SevenNet-0 (machine-learned potential) run on cubic Ta3TiRu4 (Im-3m, cubic) finished: Debye temperature derived from elastic moduli = 174.6 K
PET-OMAD-S (machine-learned potential) run on orthorhombic Ta4Re2MoIr (Pmmm, orthorhombic) finished: Debye temperature derived from elastic moduli = 326.0 K
PET-OMat-S (machine-learned potential) run on Ti3MoCo2 (Cmmm) finished: Debye temperature derived from elastic moduli = 396.4 K
PBEsol run on monoclinic Mg2Pd2Ga3 (C2/m, monoclinic) finished: Debye temperature derived from elastic moduli = 336.9 K
PBEsol run on rhombohedral Ti8PbSi3N4 (R-3m, rhombohedral) finished: Debye temperature derived from elastic moduli = 393.6 K
PET-OMAD-S (machine-learned potential) run on monoclinic La2YBiTe2 (C2, monoclinic) finished: Debye temperature derived from elastic moduli = 151.5 K
PBEsol run on orthorhombic Al5AsSe4 (Immm, orthorhombic) finished: Debye temperature derived from elastic moduli = 345.4 K
PBEsol run on orthorhombic Sr3Bi2O (Cmcm, orthorhombic) finished: Debye temperature derived from elastic moduli = 190.2 K
PET-OMat-S (machine-learned potential) run on AgHg2GaSe4 (Ama2) finished: Debye temperature derived from elastic moduli = 169.3 K
PET-OMAD-S (machine-learned potential) run on orthorhombic Al5P2AsSb2 (Imm2, orthorhombic) finished: Debye temperature derived from elastic moduli = 359.6 K
SevenNet-0 (machine-learned potential) run on orthorhombic Ba2Cu2S3O (Fmmm, orthorhombic) finished: Debye temperature derived from elastic moduli = 259.2 K
PBEsol run on tetragonal Cs2AuMnBr6 (I4/mmm, tetragonal) finished: Debye temperature derived from elastic moduli = 126.7 K